{"formula": "Cu6BrF2I3", "sg": "P31m, #157", "xc": "LAK", "remark": "doubtful: it includes the strain energy of another functional's geometry", "energy of mixing from Cu2BrI and Cu2FI in the P3m1 structure [meV/atom]": 4.866}